Computed values

crystal, case, method, remark, "log10 θ_mol,eq (fractional, non-reactive) at 250 °C"
bare Cu(111), "pinacolborane adsorbed, 0.88 nm² cell, gas at 10 Pa", transition-state theory on r2SCAN+rVV10, -, -6.0
a-HfO2 with a surface OH coverage of 6.7 per nm², "bis(ethylcyclopentadienyl)ruthenium adsorbed on a full inhibitor layer of butanethiol (bound by BuSH + OH* → C4H9S* + H2O; 3.3 per nm²), less one molecule per cell,, 1.19 nm² supercell, gas pressure 10 Pa", transition-state theory on ωB97M-V//r2SCAN+rVV10, not checked against measurements; one patch of a glass that a learned potential made; with estimated vibrations, -3.7